First-principles data

We ran r2SCAN + harmonic transition-state theory on an O vacancy near the interface of SiO2 on the polar faces of 4H-SiC (0.9 Å into the amorphous SiO2 from interface 1, the Si face, (0001), of 4H-SiC against SiO2, total charge +1, reaction: Si-H-Si → Si-Si + H on a nearby anion) (remark: one path at one site in one model; the products have a lower arrangement; only H's modes are counted; no tunnelling; not checked against measurements) and found that its reverse H/D kinetic isotope effect at 125 °C is 3.2 and its reverse H/D kinetic isotope effect at 400 °C is 2.0.
We ran r2SCAN + harmonic transition-state theory on an N dangling bond (backed by three Si) near the interface of Si3N4 on Si(111) (5.2 Å into the amorphous Si3N4 from interface 1, total charge 0, reaction: N• + H2 → N-H + H) (remark: one path at one site in one model; only H's modes are counted; no tunnelling; not checked against measurements) and found that its reverse H/D kinetic isotope effect at 125 °C is 1.2 and its reverse H/D kinetic isotope effect at 400 °C is 1.3.
We ran r2SCAN + harmonic transition-state theory on O-vacancy defect near the interface of an amorphous HfO2 film on amorphous InGaZnO4 (0.7 Å into the amorphous HfO2 from interface 2, total charge +2, reaction: H in the O vacancy + H on a nearby anion → the vacancy + H2) (remark: one path at one site in one model; only H's modes are counted; no tunnelling; not checked against measurements) and found that its reverse H/D kinetic isotope effect at 125 °C is 2.5 and its reverse H/D kinetic isotope effect at 400 °C is 2.1.
We ran r2SCAN + harmonic transition-state theory on a Si dangling bond (backed by two Si and one O) near the interface of SiO2 on Si(001) (model 3) (0.7 Å into the Si from interface 2, total charge +1, reaction: Si-H → bare Si + H in a nearby bond) (remark: one path at one site in one model; only H's modes are counted; no tunnelling; the same calculation in HSE06 missed its lab check) and found that its reverse H/D kinetic isotope effect at 125 °C is 1.7 and its reverse H/D kinetic isotope effect at 400 °C is 1.5.
When an O vacancy near the interface of amorphous Al2O3 on amorphous InGaZn4O7 (2.6 Å into the amorphous InGaZn4O7 from interface 2, total charge 0, reaction: the O vacancy + H2 → 2 H on its cations) is calculated with r2SCAN + harmonic transition-state theory (remark: one path at one site in one model; only H's modes are counted; no tunnelling; not checked against measurements), the reverse H/D kinetic isotope effect at 125 °C is 1.8 and the reverse H/D kinetic isotope effect at 400 °C is 1.6.
When a gallium dangling bond back-bonded to three nitrogen atoms near the interface of SiO2 on polar Al0.25Ga0.75N faces (0.6 Å into the Al0.25Ga0.75N from interface 1, the metal face, (0001), of Al0.25Ga0.75N against SiO2, total charge 0, reaction: among the atoms of Ga• + HF, a step that breaks O-H and forms O-H) is calculated with r2SCAN + harmonic transition-state theory (remark: one path at one site in one model; a more direct path may be much lower; more than one step, with one saddle converged; only H's modes are counted; no tunnelling; not checked against measurements), the reverse H/D kinetic isotope effect at 125 °C is 5.0 and the reverse H/D kinetic isotope effect at 400 °C is 2.6.
When near-interface regular oxygen atom, a-HfO2 on a-InGa3Zn2O8 (5.8 Å into the amorphous HfO2 from interface 1, total charge +1, reaction: O-H → H on another O, sought towards the channel's middle) is calculated with r2SCAN + harmonic transition-state theory (remark: one path at one site in one model; only H's modes are counted; no tunnelling; not checked against measurements), the reverse H/D kinetic isotope effect at 125 °C is 3.6 and the reverse H/D kinetic isotope effect at 400 °C is 2.4.
We ran r2SCAN + harmonic transition-state theory on V_N near the interfaces of Si3N4 on polar-terminated Al0.25Ga0.75N (3.9 Å into the Al0.25Ga0.75N from interface 1, the metal face, (0001), of Al0.25Ga0.75N against Si3N4, total charge +2, reaction: H in the N vacancy → the vacancy + H on a nearby anion) (remark: one path at one site in one model; the products have a lower arrangement; only H's modes are counted; no tunnelling; not checked against measurements) and found that its reverse H/D kinetic isotope effect at 125 °C is 4.4 and its reverse H/D kinetic isotope effect at 400 °C is 2.5.
When near-interface regular oxygen atom, a-SiO2 on a-InGaZnO4 (6.4 Å into the amorphous InGaZnO4 from interface 1, total charge +1, reaction: O-H → H on another O, sought towards the channel's middle) is calculated with r2SCAN + harmonic transition-state theory (remark: one path at one site in one model; only H's modes are counted; no tunnelling; not checked against measurements), the reverse H/D kinetic isotope effect at 125 °C is 3.8 and the reverse H/D kinetic isotope effect at 400 °C is 2.4.
We ran r2SCAN + harmonic transition-state theory on an N vacancy near the interface of Si2N2O on Si(001) (4.3 Å into the amorphous Si2N2O from interface 1, total charge +1, reaction: among the atoms of the N vacancy + H2, a step that breaks Si-Si and H-H and forms N-Si, Si-H, Si-H and Si-H) (remark: one path at one site in one model; a more direct path may be much lower; the H2 is bound to the site; only H's modes are counted, with one too many at the saddle; no tunnelling; not checked against measurements) and found that its reverse H/D kinetic isotope effect at 125 °C is 1.6 and its reverse H/D kinetic isotope effect at 400 °C is 1.2.
We ran r2SCAN + harmonic transition-state theory on a Ge dangling-bond defect (three Si nearest neighbors) near the interface of SiO2 with (001)-oriented relaxed Si0.75Ge0.25 (0.5 Å into the Si0.75Ge0.25 from interface 2, total charge +1, reaction: Ge-H + H in a bond of the channel → bare Ge + H2) (remark: one path at one site in one model; only H's modes are counted; no tunnelling; the same calculation in HSE06 missed its lab check) and found that its reverse H/D kinetic isotope effect at 125 °C is 2.5 and its reverse H/D kinetic isotope effect at 400 °C is 2.2.
When an Ga3≡N• dangling bond near the SiO2/polar GaN interfaces (1.0 Å into the GaN from interface 2, the N face, (000-1), of GaN against SiO2, total charge 0, reaction: N• + H2 → N-H + H) is calculated with r2SCAN + harmonic transition-state theory (remark: one path at one site in one model; the products have a lower arrangement; only H's modes are counted; no tunnelling; not checked against measurements), the reverse H/D kinetic isotope effect at 125 °C is 2.1 and the reverse H/D kinetic isotope effect at 400 °C is 1.8.
We ran r2SCAN + harmonic transition-state theory on O-vacancy defect near the interface of an amorphous HfO2 film on amorphous In3GaZn2O8 (0.5 Å into the amorphous In3GaZn2O8 from interface 2, total charge 0, reaction: the O vacancy + H2 → 2 H on its cations) (remark: one path at one site in one model; may include a change elsewhere in the stack; a lower spin state wasn't relaxed; only H's modes are counted, with one too many at the saddle; no tunnelling; not checked against measurements) and found that its reverse H/D kinetic isotope effect at 125 °C is 1.5 and its reverse H/D kinetic isotope effect at 400 °C is 1.2.
We ran r2SCAN + harmonic transition-state theory on a Si dangling bond back-bonded to three Si atoms near the interface of a Si(001)/SiO2/HfO2 stack (0.4 Å into the Si from interface 1, the upper (001) face of Si against SiO2, total charge +1, reaction: Si-H → bare Si + H in a nearby bond) (remark: one path at one site in one model; the products have a lower arrangement; only H's modes are counted; no tunnelling; the same calculation in HSE06 missed its lab check) and found that its reverse H/D kinetic isotope effect at 125 °C is 2.0 and its reverse H/D kinetic isotope effect at 400 °C is 1.6.
When a Si dangling bond (backed by two N and one O) near the interface of Si4O5N2 on Si(001) (4.1 Å into the amorphous Si4O5N2 from interface 1, total charge 0, reaction: Si-F + H2O → Si-OH + HF) is calculated with r2SCAN + harmonic transition-state theory (remark: one path at one site in one model; an end point may not be fully relaxed; the path dips below its end; the products have a lower arrangement; only H's modes are counted; no tunnelling; not checked against measurements), the reverse H/D kinetic isotope effect at 125 °C is 3.2 and the reverse H/D kinetic isotope effect at 400 °C is 2.2.
We ran r2SCAN + harmonic transition-state theory on near-interface regular oxygen atom, a-Al2O3 on a-InGaZnO4 (6.6 Å into the amorphous InGaZnO4 from interface 2, total charge +1, reaction: O-H → H on another O, sought towards the channel's middle) (remark: one path at one site in one model; may include a change elsewhere in the stack; the products have a lower arrangement; only H's modes are counted; no tunnelling; not checked against measurements) and found that its reverse H/D kinetic isotope effect at 125 °C is 2.9 and its reverse H/D kinetic isotope effect at 400 °C is 2.0.